Simulation summary

Compound, System, Method, Remark, "std. dev. over samples of the combined lowest formation energy and long-range migration barrier, charge +1 [eV]"
H_i in a-In-Ga-Zn-O (In:Ga:Zn = 1:4:1), "Fermi energy at EC, chemical potential set by ½H2", r²SCAN, "a learned potential made the glass; the activation energy is too high, to judge by measurements", 0.13